Compound & Symmetry & Case & Functional & Result \\
\hline
SnAg$_5$ & P$\bar{6}$2m, no. 189 & +2% biaxial strain in the (0001) plane, other dimensions held & PET-OMat-S (machine-learned potential) & lowest ω$_{opt}$(Γ) (< 0 if imaginary) 47.19 cm⁻¹ \\
Mg$_7$S$_2$Se$_2$Te$_3$ & C2/m, no. 12 & - & r2SCAN meta-GGA & formation energy -1.3 eV per atom \\
Ge$_5$Si$_2$C & Cmm2, no. 35 & at 12 GPa & DFT (PBEsol) & density of states N(E) averaged over approximately E$_F$ ± 0.2 eV 0.059 states/eV per atom \\
AgAcOTe & P4/nmm, no. 129 & - & MACE-MPA-0+D3(BJ) (machine-learned potential) & elastic tensor component C$_{11}$ 128.3 GPa; elastic tensor component C$_{12}$ 50.38 GPa; elastic tensor component C$_{13}$ 45.31 GPa; elastic tensor component C$_{33}$ 72.48 GPa; elastic tensor component C$_{44}$ 31.80 GPa \\